Calculated properties

Q: What does vdW-DF-C09 give for MnIr2Ni6 [P-1] (remark: not the ground state)?
A: The average DOS within approximately ±0.2 eV of the Fermi level is 1.667 states/eV per atom, the spin polarization near EF is 3.67 % and the maximum atom-resolved spin moment is 2.828 Bohr magnetons.

Task: estimate the r²SCAN result for the (11-20) surface of SrZn2In [R3m] (4.4 Å film).
Answer: average DOS within approximately ±0.2 eV of the Fermi level 0.853 states/eV per atom

Q: What does r²SCAN give for RuRh2 [I4/mmm]?
A: The average DOS within approximately ±0.2 eV of the Fermi level is 0.925 states/eV per atom and the average vF is 5.786 10⁵ m/s.

Q: What does r²SCAN give for a (010) film of BaSi2 (about 8 Å thick, with Sr for the outermost Ba)?
A: The average DOS within approximately ±0.2 eV of the Fermi level is 0.504 states/eV per atom.

Q: What does PBEsol give for a slab model of the (100) surface of Au3Pd8 (thickness ≈ 8 Å, indexed as {510} in the underlying cubic cell, Ag substituted for the outermost Pd)?
A: The average DOS within approximately ±0.2 eV of the Fermi level is 1.341 states/eV per atom.

Task: estimate the r²SCAN result for the (001) surface of Ni8Sb [I4/mmm] (7.2 Å film).
Answer: average DOS within approximately ±0.2 eV of the Fermi level 1.098 states/eV per atom, spin polarization near EF -58.89 % and maximum atom-resolved spin moment 0.667 Bohr magnetons

Q: What does PBEsol give for the (100) surface of CaMgZn2Al [I-4m2] (6.3 Å film)?
A: The average DOS within approximately ±0.2 eV of the Fermi level is 0.618 states/eV per atom.

Q: What does r²SCAN give for monoclinic Ge4Ir2Pt [C2/m, #12]?
A: The average DOS within approximately ±0.2 eV of the Fermi level is 0.257 states/eV per atom.

Q: What does r²SCAN give for a slab model of the (110) surface of Fe4Ge (about 9 Å thick, with molybdenum in place of the outermost iron) (remark: doubtful)?
A: The average DOS within approximately ±0.2 eV of the Fermi level is 0.668 states/eV per atom, the spin polarization near EF is 7.16 % and the maximum atom-resolved spin moment is 2.743 Bohr magnetons.

Q: What does LDA give for the (110) surface of WRu3Al2 [P4/mmm] (8.5 Å film)?
A: The average DOS within approximately ±0.2 eV of the Fermi level is 0.638 states/eV per atom.

Q: What does N12 give for a (100)-oriented surface of tetragonal Si2Ta2V [P4/mbm, #127] (d_slab = 6.4 Å)?
A: The average DOS within approximately ±0.2 eV of the Fermi level is 0.994 states/eV per atom.

Task: estimate the PBEsol result for the (10-10) surface of LaNi2Ga [P63/mmc] (14.4 Å film).
Answer: average DOS within approximately ±0.2 eV of the Fermi level 0.717 states/eV per atom

Task: estimate the HISS+SOC result for VWTaC3 [P3m1].
Answer: average DOS within approximately ±0.2 eV of the Fermi level 0.383 states/eV per atom

Q: What does MVS give for tetragonal AlGaHf [P4/nmm, #129]?
A: The average DOS within approximately ±0.2 eV of the Fermi level is 0.364 states/eV per atom.

Q: What does N12 give for a slab model of the (100) surface of GaMgRu (about 10 Å thick, orientation given in the ordered crystal's axes, with zinc in place of the outermost gallium)?
A: The average DOS within approximately ±0.2 eV of the Fermi level is 0.712 states/eV per atom.

Q: What does HISS give for a (10-10)-oriented surface of hexagonal BaInPd [P-62m, #189] (d_slab = 13.4 Å) (remark: doubtful)?
A: The average DOS within approximately ±0.2 eV of the Fermi level is 0.441 states/eV per atom.

Task: estimate the PBEsol result for the (100) surface of YAu [Cmcm] (7.4 Å film).
Answer: average DOS within approximately ±0.2 eV of the Fermi level 1.017 states/eV per atom

Q: What does r²SCAN give for hexagonal CuGdGe [P63/mmc, #194]?
A: The average DOS within approximately ±0.2 eV of the Fermi level is 0.301 states/eV per atom, the spin polarization near EF is 67.71 %, the modulus of rigidity (Hill average) is 56.00 GPa, the VRH Young's modulus is 139.9 GPa, the c11 is 201.2 GPa and the c12 is 55.64 GPa.

Q: What does r²SCAN give for a (010)-oriented surface of monoclinic BaIn4Sb2 [C2/m, #12] (d_slab = 7.6 Å)?
A: The average DOS within approximately ±0.2 eV of the Fermi level is 0.344 states/eV per atom.

Task: estimate the PBEsol result for hexagonal CoRu2 [P-6m2, #187].
Answer: average DOS within approximately ±0.2 eV of the Fermi level 0.990 states/eV per atom, spin polarization near EF -4.97 % and maximum atom-resolved spin moment 1.048 Bohr magnetons

Task: estimate the PBEsol result for a (100)-oriented surface of monoclinic AgAu6In3 [P21/m, #11] (d_slab = 8.2 Å).
Answer: average DOS within approximately ±0.2 eV of the Fermi level 0.291 states/eV per atom

Task: estimate the r²SCAN result for a (11-20)-oriented surface of rhombohedral La2Mg3Zn3 [R3m, #160] (d_slab = 12.5 Å).
Answer: average DOS within approximately ±0.2 eV of the Fermi level 0.581 states/eV per atom

Task: estimate the vdW-DF3-opt2 result for a (100) film of CaNi2Ga2 (about 8 Å thick, with Sr for the outermost Ca).
Answer: average DOS within approximately ±0.2 eV of the Fermi level 0.582 states/eV per atom

Task: estimate the LDA result for a (110)-oriented surface of monoclinic Nb5V [C2/m, #12] (d_slab = 6.1 Å).
Answer: average DOS within approximately ±0.2 eV of the Fermi level 1.348 states/eV per atom